Calculated properties

the reaction CCCHCHCHCO* → CHCHCHCC* + CO* on Ir(100) was studied in optB88-vdW//rev-vdW-DF2 (remark: not checked against measurements), where its ΔrE for separately adsorbed species equals -1.04 eV.

the reaction Al(CH3)3* + ZrI4* → Al(CH3)3I* + ZrI3* on D0₂₃-structured ZrAl3(110) with Al termination was studied in optB88-vdW//rev-vdW-DF2 (remark: this method puts whole depositions too far uphill; an adsorbate has partly split), where its ΔrE for separately adsorbed species equals 0.62 eV.

Within HSE06-D3(BJ)//r2SCAN+rVV10, the reaction SiH2Cl* → SiH2* + Cl* (decomposition of an adsorbed fragment; the group's Cl moves to a surface Si atom that is three or more bonds from its site, and its Si atom bonds to a surface Si atom that is two bonds from its site) at the two atoms of one dimer (Si-SiH2Cl and Si-Cl) on otherwise clean Si(001)-2×1 with an in-plane strain of −1.5% (2.29 nm² supercell) (remark: not checked against measurements; a state with two lone dangling bonds may have a lower, spin-polarized form; the reference surface relaxed to a lower form) is found to have a reaction energy, E(products) − E(reactants) of -0.47 eV.

Within r2SCAN+rVV10//rev-vdW-DF2, the surface reaction H2O(ads) + F(ads) → HF(ads) + OH(ads) on Rh(100) (remark: not checked against measurements) is found to have a ΔrE for separately adsorbed species of 0.23 eV.